Calculated properties

Q: What does rev-vdW-DF2 give for the reaction CH2CHCCH* + O* → CHCHCCH* + OH* on the Rh(211) surface (remark: this method missed its lab check)?
A: The activation barrier from the separately adsorbed reactants is 1.29 eV.